DFT (r2SCAN) run on PtSi (space group Pnma), MnP-type structure, axes b < a < c, in shear on (101) along [010], other stresses relaxed (remark: in r2SCAN the structure is unstable, or nearly so, even before it's strained) finished: shear stress (true) at 1.4% applied shear strain = 0.94 GPa, shear stress (true) at 3.5% applied shear strain = 2.29 GPa, shear stress (true) at 7% applied shear strain = 4.24 GPa, shear stress (true) at 10.5% applied shear strain = 5.68 GPa, shear stress (true) at 12.2% applied shear strain = 6.16 GPa, shear stress (true) at 14% applied shear strain = 6.41 GPa
HSE06 on r²SCAN geometries run on amorphous ternary oxide containing gallium and zinc in a mole ratio of 5 to 1, Ga atom (bonded to 5 O; 2.73 Å from the defect) at interstitial H (charge -1; as a hydroxyl; nearest metals Ga at 2.4 Å, Ga at 2.6 Å, Ga at 2.7 Å, Zn at 3.0 Å and Ga at 3.2 Å) (remark: such values missed their lab check; a learned potential made the glass; metals trap two of the electrons) finished: C_Q (e²qQ/h) of ⁷¹Ga = 10.4 MHz
rev-vdW-DF2 run on reaction Rh(C2H4)2(Cp)* → Rh(cyclo[CCHCHCHCH])(C2H4)2* + H* on Rh(211) (remark: this method missed its lab check; an adsorbate's ring lies on the surface, and has nearly left its metal; the barrier may be far too high, as the path may not begin at the reactant's lowest pose; only an estimate, as no saddle converged) finished: barrier height from the adsorbed reactant to the transition state = 0.45 eV
B3LYP-D4/C-PCM run on aqueous cleavage of the Si-Si bond of Si(OH)3-SiH2CH3 (a cluster model of carbon-doped silicon) by F⁻, 3 further explicit waters, etchant at 1 mol/L, associative path (remark: this method missed its lab check) finished: rise in G at 25 °C evaluated between the same two points as the ωB97M-V barrier = 101.9 kJ mol⁻¹
DFT (LDA) run on perovskite NaTaO3, (111) film at +2% biaxial strain, space group P21/c, pseudocubic axes a ≤ b ≤ c (remark: the same calculation in r2SCAN+rVV10 missed its lab check; r2SCAN+rVV10 missed a lab check of how strain shifts anatase's soft mode; the soft mode is very sensitive to the pseudopotentials) finished: soft-mode wavenumber along a = 85 cm⁻¹, soft-mode wavenumber along b = 85 cm⁻¹, ω_soft (E ∥ c) = 81 cm⁻¹, soft-mode fraction of the ionic dielectric tensor component ε_ion,aa = 0.52, soft-mode fraction of the ionic dielectric constant along b = 0.52, c-axis soft-mode contribution normalized to the c-axis ionic dielectric constant = 0.89
DFT (r2SCAN) run on F at the Σ13 (510)[001] symmetric tilt grain boundary in bcc W, one solute atom per 0.77 nm² (remark: only its sign was checked against measurements; the fracture surfaces are metastable) finished: free-surface minus interface segregation energy per solute atom (Rice-Wang, negative = embrittling), with the most stable site on either fracture surface = -3.54 eV, areal change in separation energy caused by the solute, for the most favorable site on either fracture surface = -0.74 J/m²
r²SCAN on HSE06 geometries run on monoclinic HfO₂ (space group #14), C_O-Nb_Hf, charge -2, spin 1/2, on the O site with 4 Hf at a mean 2.20 Å, about C1 symmetry, nucleus: Nb with 1 C at 1.99 Å and 6 O at 2.10 to 2.36 Å, part of the defect and with the most spin finished: atomic spin population (Voronoi partitioning) = 0.711 electrons
harmonic transition-state theory on rev-vdW-DF2 run on reaction Ni(CO)4* → Ni(CO)3* + CO* on Ni-terminated δ-Ni2Si(100) (axes b < a < c) precovered with 22.9 Ni per nm², 1.05 nm² cell (remark: this method missed its lab check on clean surfaces' barriers; it may split as it lands; may be too fast, as any rise to the separated fragments isn't counted) finished: log10 of the rate constant of the forward reaction in s⁻¹ at 200 °C = 12.6, log10 of the rate constant of the forward reaction in s⁻¹ at 300 °C = 12.6, log10 of the rate constant of the forward reaction in s⁻¹ at 400 °C = 12.6
r²SCAN ΔSCF on r²SCAN+rVV10 geometries run on α-cristobalite SiO2(101) with 4.9 F per nm², surface F atom (bonded to C of the adsorbate; 0.3 Å above the adsorbate-free surface's top heavy atom) beside reacted CF2 (turned into CF3 (with F from the slab, on Si)), coverage 0.61 per nm² (remark: its lab check passed, but had no case like this; other products may be lower) finished: F 1s core-level binding energy (CLBE, from the surface's pre-adsorption vacuum level, aligned to one measured peak) = 693.62 eV
r²SCAN with HSE06 band edges run on rhombohedral LaAlO3 (space group R-3c), Be on La's site, with the pure elements as reservoirs (remark: not checked against measurements) finished: defect formation enthalpy with the Fermi energy at midgap = 5.44 eV, preferred defect charge q with the electron chemical potential at mid-gap = -1 e
hybrid DFT (HSE06) run on vacancy on an O site with N incorporated, near the interface of Al₂O₃ on GaAs(001) with As termination, 1.8 Å into the amorphous Al2O3 from interface 1, the upper As-terminated (001) face of GaAs against Al2O3 (remark: one site in one model; not checked against measurements) finished: energy required to remove the N atom to a free neutral atom at fixed defect charge -1 = 9.38 eV, binding energy relative to an isolated N atom (positive if bound) with the Fermi level at the valence band maximum of GaAs = 7.88 eV, N binding energy relative to the gas-phase atom (positive when bound, EF midway between the VBM and CBM of GaAs) = 8.50 eV, nitrogen binding energy referenced to the isolated atom in the n-type limit (Fermi energy at the CBM of GaAs, positive if favorable) = 9.12 eV
HSE06 ΔSCF on r²SCAN+rVV10 geometries run on clean MgO(100) surface, N atom (bonded to H, C and Si, and to Mg of the surface; one of 2 alike) of intact adsorbed SiH2(NHtBu)2, coverage 0.71 per nm² (remark: its lab check passed, but had no case like this) finished: N 1s core-level binding energy (CLBE, from the surface's pre-adsorption vacuum level, aligned to one measured peak) = 402.64 eV
DFT (r2SCAN) run on oxygen-vacancy–fluorine complex near the interface of Al₂O₃-capped GaN(0001), 2.7 Å into the amorphous Al2O3 from interface 1, the Ga face, (0001), of GaN against Al2O3 (remark: one site in one model; shallow levels aren't counted) finished: thermodynamically stable charge state for all Fermi levels in the GaN gap = 1 e
r²SCAN+rVV10 run on β-Ga₂O₃(010) carrying OH groups at 5.8 per nm² terminal and 5.8 per nm² bridging, reaction O-H* + Sn(NMe2)4 → O-Sn(NMe2)3* + HNMe2 (first ligand exchange), 1.37 nm² cell (remark: this method missed its lab check on barriers; a lower path may exist; the path ends above the lowest product, and the step's own rise may be far lower) finished: overall barrier for reaction and desorption, taken as the largest uphill energy difference from any earlier to any later state = 0.69 eV
TASK on r²SCAN geometries run on GaP:Cd (F-43m, N_Cd = 3.9×10²⁰ cm⁻³, 1.56% of Ga sites), periodic array of neutral dopants, at the undoped r2SCAN lattice, no spin-orbit coupling (remark: the same calculation in HSE06 missed its lab check) finished: optical effective mass of the undoped host at the same hole concentration in the rigid-band approximation = 0.423 m_0, unscreened plasma energy of the undoped host in the rigid-band approximation at the same hole concentration = 1.12 eV
hybrid DFT (HSE06) run on near-interfacial O_i defect in an a-Al₂O₃/a-InGa₃Zn₂O₈ stack, 2.2 Å into the amorphous InGa3Zn2O8 from interface 1, bonded to 1 Al + 1 In + 1 Zn at charge +2, bonded to 2 Al + 1 Ga + 1 Zn at charge -2 (remark: one site in one model; its depth differs with its charge; this method missed its lab check) finished: isotropic hyperfine coupling constant A_iso of the 17O nucleus with the most spin density, charge state -1 = -71.8 MHz